{"compound": "Rh(acac)(CO)₂/H₂O thermal ALD process for Rh on Rh(211)", "system": "doses: 10 Pa for 2 s then 100 Pa for 10 s, with 5 s purges, acac: acetylacetonate", "method": "a mean-field microkinetic model on r2SCAN+rVV10//rev-vdW-DF2 (worse than guessing on published processes)", "remark": "this model missed its lab check; every site acts as a step edge in the model; the precursor already loosens a ligand as it lands; the model has no sink for the precursor's carbon, so any that stays limits growth; saturation is unsure, as dense layers rebuild the surface; the slab's lower magnetic state isn't used; no growth of Rh, with solid C favoured; that may be false, as this functional puts deposition too far uphill; not yet steady", "net Rh deposition per ALD cycle at 100 °C [atoms/nm²]": 0.00}